DFT results

- otherwise Cl-covered Ge(001)-2×1, reaction SiCl4(g) → SiCl3* + Cl* (dissociative adsorption) at the two atoms of one dimer (bare Ge and bare Ge), 2.56 nm² cell: transition-state theory on r2SCAN+rVV10 (remark: this method missed its lab check on barriers) log10(rate/s⁻¹) per free site from the gas at 1 Torr, 300 °C -1.9, log10(rate/s⁻¹) per free site from the gas at 1 Torr, 400 °C -1.4, log10(rate/s⁻¹) per free site from the gas at 1 Torr, 500 °C -1.0, log10(k/s⁻¹) from the adsorbed state at 300 °C 4.2, log10(k/s⁻¹) from the adsorbed state at 400 °C 5.3, log10(k/s⁻¹) from the adsorbed state at 500 °C 6.2
- α-cristobalite SiO2(101) with 4.9 single silanols per nm², reaction O-WF5* + MeNH2 → O-WF4(NHMe)* + HF (co-reactant's ligand exchange; following O-H* + WF6 → O-WF5* + HF; the grafted W is bonded to one O of the surface), 1.63 nm² cell: transition-state theory on r2SCAN+rVV10 (remark: this method missed its lab check on barriers; a higher saddle may lie on the way; the products lie above the transition state) log10(r/s⁻¹) per free site from the gas at 1 Torr and 100 °C 1.2, log10(r/s⁻¹) per free site from the gas at 1 Torr and 200 °C 1.2, log10(r/s⁻¹) per free site from the gas at 1 Torr and 300 °C 1.2, log10(r/s⁻¹) per free site from the gas at 1 Torr and 400 °C 1.2, log10(k/s⁻¹) from the adsorbed state at 100 °C 1.2, log10(k/s⁻¹) from the adsorbed state at 200 °C 4.0
- F-passivated Si(111), reaction H(g) + F* → HF(g) (abstraction by a radical) at a surface Si atom, slab model with a 1.15 nm² lateral cell: transition-state theory on HSE06-D3(BJ)//r2SCAN+rVV10 (remark: r2SCAN+rVV10 missed its lab check on barriers) log10(rate/s⁻¹) per free site from the gas at 1 Torr, 400 °C -0.2, log10(rate/s⁻¹) per free site from the gas at 1 Torr, 600 °C 1.6, log10(rate/s⁻¹) per free site from the gas at 1 Torr, 800 °C 2.7, log10(rate/s⁻¹) per free site from the gas at 1 Torr, 1000 °C 3.4